the reaction MoCp(CO)2(NO)* → MoCp(CO)2* + NO* on Mo(110) precovered with 9.1 CO per nm² (1.75 nm² cell) was studied in RPBE//rev-vdW-DF2 (remark: the barrier may be too high, as the path starts above the reactants' lowest state; the saddle has no imaginary mode on a rigid slab; a lower path, on which other bonds change too, may exist), where its energy of the transition state less that on the clean surface, both relative to the gas equals 3.44 eV.